Simulation summary

Task: estimate the RPBE ΔSCF on r2SCAN+rVV10 geometries result for a surface Co atom (bonded to H and 9 Co; level with the adsorbate-free surface's top heavy atom; one of 6 alike) beside reacted AsH3 (split into As (on Co) and 3 × H (on Co)) on uncovered (0001) face of cobalt (adsorption density 1.19 nm⁻²) (remark: its lab check passed, but had no case like this; its calibration, in a metal, may not carry over; other products may be lower; about the mean of a spin-split line).
Answer: core-level Co 2p3/2 binding energy (from the Fermi level, calibrated to one measured line) 778.15 eV